crystal & symmetry & system & measured & functional & remark & result \\
\hline
BiCuS2(010) surface & No. 43 & 9.7 Å thick film & bulk BiCuS2 (Pnma): band gap 1.65 eV & DFT-HSE06 & doubtful: the cells may differ in a second way, such as a distortion that only some of them made, so their differences needn't come from the stated change & calculated energy gap 1.75 eV \\
Fe11Si5 & No. 221 & Sn on the Fe site (next to 8 Fe), 4.55% Sn doping & - & DFT-r2SCAN & - & a-axis length 5.565 Å; average distance from the impurity site to the 8 nearest atoms 2.467 Å; relative change in volume per atom 1.624 % \\
CaB4O7 & Pmn21 & Zn substituting for B (site 2 of 2), 1 in 16 & - & DFT-HSE06 & - & calculated largest Eg near the Fermi energy 6.085 eV; calculated highest occupied to lowest unoccupied eigenvalue gap 1.776 eV; total spin magnetic moment of the cell 1 Bohr magnetons; largest local magnetic moment (spin contribution) 0.351 Bohr magnetons \\
NiTi3 & No. 223 & Mo on the Ti site, on 1 of 24 sublattice sites & - & DFT-HSE06 & doubtful: it includes the strain energy of another functional's geometry & substitutional energy -0.26 eV \\